Computed values

## [TaO(HPO4)(OH)3(H2O)]²⁻(aq), octahedral, singlet, ligand bound by 1 phosphoryl O, protonated at phosphoryl O; ligand, in any protonation state: phosphate
ωB97M-V/SMD//B3LYP-D4 with 12 explicit outer waters results
total intrinsic atomic orbital charge on the outer waters: -0.50 e

## [Ru(CH2N5)(CH3N5)(OH)2(H2O)2] dissolved in water, octahedral, doublet, ligand bound by 2 ring N, protonated at ring N; ligand, in any protonation state: 5-aminotetrazolate
ωB97M-V/SMD//B3LYP-D4 with 12 explicit outer waters results
total intrinsic atomic orbital charge on the outer waters: -0.09 e